Simulation summary

Within PBEsol+DMFT, hexagonal MnRhAs (manganese rhodium arsenide) (space group P6_3mc, #186) is found to have a long-time d-shell moment in the paramagnet (maximum over sites) of 3.585 μ_B and a largest instantaneous d-shell moment m_inst of 3.728 μ_B. Within PBEsol+DMFT, the (10-10) face of trigonal RhCo intermetallic (space group P-3m1, #164) (thickness t = 4.5 Å) is found to have a long-time d-shell moment in the paramagnet (maximum over sites) of 1.415 μ_B, a largest instantaneous d-shell moment m_inst of 1.829 μ_B and a quasiparticle mass enhancement 1/Z of 2.623.